DFT results

| compound | symmetry | system | theory | remark | result |
|---|---|---|---|---|---|
| PH3 adsorbed on Rh(111) | - | - | rev-vdW-DF2 | this method missed its lab check on binding energies | harmonic free energy of adsorption at 10 Pa (200 °C) -0.56 eV; harmonic free energy of adsorption at 10 Pa (300 °C) -0.34 eV; harmonic free energy of adsorption at 10 Pa (400 °C) -0.12 eV |
| gas-phase electron-impact dissociative ionization e + CHF2OCH3 → CHF2OCH2⁺ + H + 2e | - | parent molecule: difluoromethyl methyl ether | ωB97M-V//ωB97X-D3(BJ) | - | thermochemical threshold energy at 0 K 11.92 eV |
| clean Ir(111) | - | N atom (in C6H18HfN3; bonded to 2 C and Hf, and to Ir of the surface; one of 2 alike) of the adsorbed product of the step Hf(NMe2)4 → Hf(NMe2)3* + NMe2*, coverage 0.98 × 10¹⁴ cm⁻² | r2SCAN ΔSCF on r2SCAN+rVV10 geometries | not checked against measurements; the product may have lower forms | core-level N 1s binding-energy shift (relative to N bonded to 2 C and Hf in gaseous Hf(NMe2)4, after adding the adsorbate-free surface's work function) 1.19 eV; initial-state part of the N 1s shift (relative to N bonded to 2 C and Hf in gaseous Hf(NMe2)4, after adding the adsorbate-free surface's work function) 3.61 eV; final-state (screening) part of the N 1s shift (relative to N bonded to 2 C and Hf in gaseous Hf(NMe2)4, after adding the adsorbate-free surface's work function) -2.42 eV |
| D022 niobium trialuminide | - | TiAl3 prototype, Pearson symbol tI8 | DFT-PBEsol | not checked against measurements | electron-phonon coupling constant λ 0.0770; transport electron-phonon coupling constant λ_tr (along a) 0.0764; transport electron-phonon coupling constant λ_tr (along c) 0.0892; logarithmic average phonon energy ω_log 30.8 meV |
| MgO | Fm-3m | Sn on Mg's site, neutral, 1e20 defects/cm³ | PBEsol (partly with r2SCAN force constants) + T-matrix and Boltzmann transport | the same calculation in r2SCAN missed its lab check | lattice thermal conductivity at 200 K 49.9 W/(m K); lattice thermal conductivity at 400 K 28.6 W/(m K); lattice thermal conductivity at 600 K 19.5 W/(m K) |
| intermediate of the gas-phase reaction HfCl4 + SiH3OSiOSiH3 → Hf(SiCl(OSiH3)2)Cl3 | - | singlet, with both the old and the new bonds; second reactant: a molecular model of a twofold Si, which is a silylene; surface modeled: silica | PBE0-D3(BJ)//ωB97X-D3(BJ) | not checked against measurements | enthalpy at 298 K relative to the separated reactants -97.4 kJ/mol |
| overlayer of NH2 on Si-terminated HfSi(210) (b < c < a setting) | - | simulation cell of 1.07 nm² in the surface plane | optB88-vdW//rev-vdW-DF2 | not checked against measurements; lies above a mixture of thinner and denser layers in rev-vdW-DF2 | mean formation energy per adsorbate (14.0 per nm², against NH3(g) and H2(g)) -0.21 eV |
| BBB adsorbed on Al/Sc-terminated Al3Sc(111) | - | - | optB88-vdW//rev-vdW-DF2 | the same calculation in rev-vdW-DF2 missed its lab check | formation energy (against BH3(g) and H2(g)) -0.84 eV |
| rhombohedral YIr3 | #166 | relaxed using the r2SCAN functional | LAK + Boltzmann transport with a constant mean free path | the same calculation in r2SCAN missed its lab check | ordinary weak-field Hall coefficient at 295 K (negative if electron-like) (field along a) 1.17 ×10⁻¹⁰ m³/C; ordinary weak-field Hall coefficient at 295 K (negative if electron-like) (field along c) 1.97 ×10⁻¹⁰ m³/C; ordinary weak-field Hall coefficient at 295 K (negative if electron-like) (averaged over directions) 1.43 ×10⁻¹⁰ m³/C |
| the aqueous cleavage of the In-O bond of In(OH)F(H2O)-OIn(OH)2(H2O) (a cluster model of In2O3) by HF with H3O⁺ | - | 3 further explicit waters, etchant at 1 mol/L, its parts already together, an alternative to the lowest path found, a path on which the metal first binds the new group | ωB97M-V/SMD//B3LYP-D4 | this method missed its lab check; the metal has fewer neighbors than in many solids, so may react far more easily than its film; the metal may hold too few waters; ωB97M-V's barriers on metals are below measured ones; forms with a further bridge, which can be much lower, were left out | Gibbs energy barrier at 25 °C (largest rise from the reactants or any minimum reached first) 48.8 kJ/mol |
| SiHI adsorbed on the Co/Si termination of CoSi2(110) | - | - | rev-vdW-DF2 | - | net Bader charge on the adsorbate -0.02 e; work function change on adsorption (one adsorbate per 1.21 nm²) -0.21 eV; highest harmonic wavenumber of the adsorbate 2100 cm-1 |
| gas-phase reaction Sr(OAc)2 → Sr(OAc) + OAc | - | - | PBE0-D3(BJ) | not checked against measurements | bond dissociation enthalpy at 298 K 507.3 kJ/mol; reaction entropy at 298 K and 1 bar 175 J/(mol K) |